Q: What does HSE06 on r²SCAN geometries give for an In atom (bonded to 5 O; 3.67 Å from the defect) at interstitial H (charge -1; as H on metal; nearest metals In at 1.8 Å, Ga at 2.3 Å, In at 2.9 Å, In at 2.9 Å and In at 3.7 Å) in amorphous In-Ga-Zn oxide (In:Ga:Zn = 10:1:1) (remark: such values missed their lab check, which had only other elements; a learned potential made the glass; usually not the lowest form at this charge; the sign means little, as η is near 1)?
A: The ¹¹⁵In quadrupolar coupling constant C_Q is 142 MHz.